Computed values

formula; space group; system; theory; electronic DOS in a window of about ±0.4 eV centered on the Fermi energy [states/eV per atom]
As4MgRu6; P-6m2, #187; Fe substituting for Ru (4-fold site), 1 out of 18; vdW-DF-cx; 0.721
Ti3Ir; Immm; neutral Ti vacancy (site 1 of 2), 36-atom cell; r2SCAN+SOC; 0.999
Ga2LaRu2; I4/mmm, #139; -; BEEF-vdW; 0.781
AlB2-type scandium diboride; -; Ga substituting for B, 1 out of 16; DFT (r2SCAN); 0.290
Ti2AlN; R3m; Nb substituting for Ti (site 2 of 2), 1 in 14; DFT (r2SCAN); 0.406
Au2Ba5Ga; Fmmm, #69; Ag substituting for Au, 1 out of 8; BEEF-vdW; 1.047
Co2CuTe4; I41/amd, #141; P substituting for Te, 1 out of 16; vdW-DF-cx; 0.486
Sr2MgAg4Ga3; P-4m2; neutral Ga vacancy (4-fold site), 30-atom cell; r2SCAN-L; 0.504